When the reaction H* + H* → H2(g) (recombinative desorption) at neighbouring atoms of two dimers in one row (Si-H and Ge-H) on otherwise clean Si0.5Ge0.5(001)-2×1, strained to the lattice of Si (−2.0%) (2.36 nm² cell) is calculated with transition-state theory on r2SCAN+rVV10 (remark: this method missed its lab check on barriers; a higher saddle may lie on the way; one random arrangement of the alloy), the log10 of the rate constant of crossing the barrier in s⁻¹ (400 °C) is -3.1, the log10 of the rate constant of crossing the barrier in s⁻¹ (600 °C) is 0.8, the log10 of the rate constant of crossing the barrier in s⁻¹ (800 °C) is 3.3 and the log10 of the rate constant of crossing the barrier in s⁻¹ (1000 °C) is 5.1.
When the reaction PH3(g) → PH2* + H* (dissociative adsorption) at the two atoms of the upper terrace's last dimer (bare Si and bare Si) on clean Si(001)-2×1 with rebonded SB steps (4.73 nm² cell) is calculated with transition-state theory on RPBE//r2SCAN+rVV10 (remark: r2SCAN+rVV10 missed its lab check on barriers; a bare dimer is flat rather than buckled in some state; the steps were kept buckled, though a level form with spins is lower in some methods), the log10 of the rate constant of crossing the barrier in s⁻¹ (from the adsorbed state, 800 °C) is 9.3 and the log10 of the rate constant of crossing the barrier in s⁻¹ (from the adsorbed state, 1000 °C) is 9.8.
When the etch step (*O)3SiCl + HF(g) + H2O(g) → (*O)3SiF + HCl(g) + H2O(g) (HF replacing Cl, with H2O as the proton's relay) on (101)-oriented α-cristobalite SiO2 with 4.9 single surface silanol groups per square nanometer (1.63 nm² slab model) is calculated with transition-state theory on rev-vdW-DF2//r2SCAN+rVV10 (remark: r2SCAN+rVV10 missed its lab check on barriers), the log10 of the rate constant of crossing the barrier in s⁻¹ (from the adsorbed state, 25 °C) is -6.4, the log10 of the rate constant of crossing the barrier in s⁻¹ (from the adsorbed state, 250 °C) is 1.1 and the log10 of the rate constant of crossing the barrier in s⁻¹ (from the adsorbed state, 600 °C) is 5.1.